First-principles data

[PBEsol (partly with r2SCAN force constants) + T-matrix and Boltzmann transport] zinc-blende AlAs (F-43m), interstitial H, charge +1, no free-carrier scattering (remark: the same calculation in r2SCAN missed its lab check on dopants that give free carriers; the defect's scattering is probably a little low; rough, as an atom is too loosely held to be harmonic): kL (300 K, defect conc. 1e17 cm⁻³) = 69.4 W/m-K, lattice thermal conductivity at 300 K for a defect concentration of 1 × 10¹⁸ cm⁻³ = 64.3 W/m-K, κ_lat(300 K) at a defect concentration of 1×10¹⁹ cm⁻³ = 48.5 W/m-K, lattice contribution to the thermal conductivity at 300 K with 1 × 10²⁰ defects per cm³ = 20.6 W/m-K, κ_lat(300 K) at a defect concentration of 1×10²¹ cm⁻³ = 4.48 W/m-K
[optB88-vdW//rev-vdW-DF2] the reaction CHCH2OH* → CCH2OH* + H* on Ru(0001) (remark: the same calculation in rev-vdW-DF2 missed its lab check): ETS − EIS, with the adsorbed reactant as initial state = 0.21 eV
[DFT (r2SCAN)] an extra Ru atom in amorphous La2O3, charge +3, Fermi level at mid-gap, mean over cells' lowest sites (remark: not checked against measurements; a learned potential made the glass; the glass settled further in some cells): incorporation energy with respect to bulk Ru = 1.13 eV, solution energy relative to a free Ru atom = -5.14 eV
[rev-vdW-DF2] Mo4P3 (Pnma) (remark: not checked against measurements): formation energy from the elements (from solid Mo and black phosphorus) = -0.6 eV per atom
[ωB97M-V//r2SCAN+rVV10] amorphous Si3N4 with 4.3 NH2 and 4.3 NH per nm², reaction Mo(CO)6 → Mo(CO)5* + CO at a full inhibitor layer of HCOOH (bound by HCOOH + NH2* → CHO2* + NH3; 4.3 per nm²), 1.16 nm² cell (remark: not checked against measurements; its edge-sharing tetrahedra may be unusually reactive; one patch of a glass that a learned potential made; the slab has a lower form): energy of the adsorbed products relative to the separated reactants = 0.32 eV
[HSE06 on r2SCAN+rVV10 geometries] a (001) superlattice of rutile TiO2 and GeO2, 3 and 3 cation planes in turn, stress-free, space group Amm2 (remark: not checked against measurements): calculated energy band gap = 3.6 eV
[HSE06 on r2SCAN geometries] InGaZnO4 in the amorphous phase, O atom (bonded to 1 Ga and 2 Zn; 3.92 Å from the defect) at an O vacancy holding one H (charge -1; as H on metal; the missing O was bonded to 2 In and 1 Zn; nearest metals In at 1.9 Å, Zn at 2.2 Å, In at 2.2 Å, Ga at 3.3 Å and Ga at 3.6 Å) (remark: such values missed their lab check; a learned potential made the glass; it may ionize in a larger cell; metals trap two of the electrons, and in HSE06 such forms are almost never as stable as charge +1; includes a lasting rearrangement of the glass): nuclear quadrupole coupling constant C_Q of ¹⁷O = 4.89 MHz
[r2SCAN+rVV10//PBE0-D3(BJ)] gas-phase reaction AlHI2 → AlI + HI (remark: the same calculation in ωB97M-V missed its lab check): ΔrH(298 K) = 218.9 kJ/mol
[r2SCAN+rVV10] one Au atom on free-standing monolayer h-BN with a 21.8° tilt boundary of pentagons and heptagons, with B-B bonds, where it lands from below: net Bader charge of Au = -0.11 e, Au magnetic moment (Hirshfeld) = 0.65 μ_B, total magnetisation = 1 μ_B, minimum Au–B separation = 2.38 angstrom
[rev-vdW-DF2//r2SCAN+rVV10] atomic Cl adsorbed on amorphous SiO2 with 4.1 Si-CH3 per nm², coverage 0.69 per nm², reacted: on 1 Si, CH3 came loose from the slab, and in the surface 1 Si-C bond opened (remark: not checked against measurements; one small patch, and a learned potential made the glass; other products may be lower): reactive adsorption energy from the gas (negative if exothermic) = -1.09 eV
[optB88-vdW//rev-vdW-DF2] reaction TiBr4(g) + 7/4 N2H4(g) → TiN(s) + 3/4 N2(g) + 4 HBr(g) + NH3(g) (remark: this method missed its lab check, putting depositions too far uphill): ΔE_elec of reaction = -0.07 eV, Gibbs reaction energy at 200 °C, all gases at 1 bar each = -2.46 eV, Gibbs reaction energy at 300 °C, all gases at 1 bar each = -2.84 eV, Gibbs reaction energy at 400 °C, all gases at 1 bar each = -3.21 eV
[ωB97M(2) with measured sublimation enthalpies and rev-vdW-DF2's formation energy of the solid] the reaction 2 Rh(C2H4)2Cp(g) + 9 AlH3(N(CH3)3)(g) → Rh2Al9(s) + 2 CpH(g) + 9 N(CH3)3(g) + 4 C2H4(g) + 25/2 H2(g) (remark: the same calculation in ωB97M-V missed its lab check): heat of reaction at 298 K (ΔH) = -3.02 eV
[RPBE//rev-vdW-DF2] reaction Mo(Cp)* → Mo* + (Cp)* on Si-terminated Mo3Si(110): ETS − EIS, with the adsorbed reactant as initial state = 2.75 eV
[DFT (r2SCAN)] Ta2AlC (P63/mmc), H trapped at a vacancy of Ta, H next to 1 Al and 2 Ta: nearest H–Al separation = 1.72 angstrom, nearest H–Ta separation = 1.96 angstrom, offset of the hydrogen atom from the closest occupied aluminum site (perfect-crystal position) = 1.63 angstrom, distance from H to the nearest Ta vacancy = 1.7 angstrom
[DFT-LDA] lanthanum-doped HfO2 in the polar Pca2_1 phase, La on 6.25% of cation sites with compensating V_O on 1.56% of O sites, (111) film at -1% biaxial strain, one quasi-random Hf30La2O63 cell, single domain, axis 1 the long one and 3 along the polarization as counted from fluorite (remark: not checked against measurements): C11 = 409 GPa, C22 = 384 GPa, C33 = 380 GPa, C23 = 138 GPa, C13 = 139 GPa, C12 = 170 GPa
[one-shot HSE06 on r2SCAN+rVV10 orbitals and geometries] a free-standing (001) film of 4 cation layers cut from polar orthorhombic (Pca21) ZrO2, polar axis c, with 2 H2O taken up on each face per 27 Å² cell, faces named by its polarization as cut (remark: not checked against measurements; the film left that phase as it relaxed, and what it became depends on the search; sensitive to the arrangement of H; the k-mesh can miss a band edge): ionization energy (IE) of the surface toward which the polarization points = 5.97 eV, IP (P⁻ surface) = 5.99 eV, depth of the conduction band minimum below the vacuum level of the positive polar face = 0.57 eV, EA (negative polar face) = 0.59 eV, calculated energy band gap (counting any surface states) = 5.4 eV